First-principles data

CuSn2O3 (P21/c) / r2SCAN+rVV10 / volume: 13.6 Å³ per atom